Calculated properties

Calculations on Tl<sub>6</sub>TeO<sub>6</sub> in No. 148 with r2SCAN yield a shear modulus G of 11.0 GPa, an E of 29.6 GPa, a Poisson's ratio of 0.35, a crystallographic density D<sub>x</sub> of 9.51 g/cm^3, a bulk modulus −V(∂P/∂V) of 33.1 GPa and an A^U of 0.95.

With r2SCAN, we obtain for Sc<sub>3</sub>PdPtIn<sub>3</sub> in No. 174 a bulk elastic modulus of 96 GPa.

With r2SCAN, we obtain for Ti2Cr4Zn3C3 in C2/c a minimum chromium–carbon bond distance d<sub>min</sub> of 1.96 angstrom, a minimum titanium–carbon bond distance d<sub>min</sub> of 2.10 angstrom and a shortest Zn–Zn bond length of 2.57 angstrom.

Calculations on Y<sub>3</sub>MgAgAu<sub>2</sub>Al<sub>2</sub> in No. 38 with r2SCAN yield a C<sub>44</sub> of 38.1 GPa, a C<sub>55</sub> of 56.2 GPa and a C<sub>66</sub> of 60.8 GPa.

With r2SCAN + spin-orbit coupling, we obtain for Ba<sub>8</sub>Bi<sub>4</sub>O<sub>17</sub> in No. 107 a spin-splitting energy ΔE (VB) of 0.00 meV, a linear spin-splitting coefficient for holes of 0.16 eV Å, a CB spin splitting of 7 meV and a spin-splitting parameter α of the conduction band of 0.23 eV Å.

Calculations on 121Sb Mössbauer spectroscopy of GaSbO<sub>3</sub> in No. 9 with r2SCAN yield a Sb Mössbauer isomer shift with respect to InSb of -5.30 mm/s, a Sb quadrupole coupling constant of 15.29 mm/s, an EFG tensor eigenvalue V<sub>zz</sub> for Sb of -34.9 ×10²¹ V/m² and a (V<sub>xx</sub> − V<sub>yy</sub>)/V<sub>zz</sub> at the Sb site of 0.10.

Calculations on ZrAu<sub>6</sub>Zn<sub>5</sub> in No. 65 with r2SCAN yield an absorptive part of the interband relative permittivity at 0.5 eV of 96, an absorptive part of the interband relative permittivity at 0.75 eV of 73, an absorptive part of the interband relative permittivity at 1 eV of 48, an absorptive part of the interband relative permittivity at 1.25 eV of 44, an absorptive part of the interband relative permittivity at 1.5 eV of 32 and an absorptive part of the interband relative permittivity at 2 eV of 23.

With r2SCAN+rVV10, we obtain for K2Ag2NpSe4 in C2/m a magnitude of the Np spin magnetic moment with spin-orbit coupling of 2.93 μB.

With r2SCAN+U, we obtain for Fr3V3O8 in P-3m1 a hole effective mass m<sub>h</sub>* in the (001) plane of 3.5 m_0.

Calculations on MgGeIrO<sub>6</sub> in No. 163 with r2SCAN yield a C<sub>11</sub> of 326 GPa, a C<sub>12</sub> of 133 GPa, a C<sub>13</sub> of 75.4 GPa, a C<sub>33</sub> of 160 GPa, a C<sub>44</sub> of 64.2 GPa and a C<sub>15</sub> of -7.1 GPa.

With r2SCAN+rVV10, we obtain for C17H23NO4 in P1 a C<sub>45</sub> of -0.1 GPa, a C<sub>46</sub> of 0.5 GPa and a C<sub>56</sub> of 0.2 GPa.

With r2SCAN, we obtain for HfPd<sub>2</sub>Cu in No. 59 a plasma energy of 5.11 eV, an rms Fermi velocity ⟨v_F²⟩^(1/2) of 6.26 ×10⁵ m/s, a product of resistivity and mean free path of 12.6 ×10⁻¹⁶ Ω m², an ω<sub>p</sub>,min of 4.13 eV, a max. plasma freq. of 5.71 eV and a resistivity–mean free path product along the best axis of 10.5 ×10⁻¹⁶ Ω m².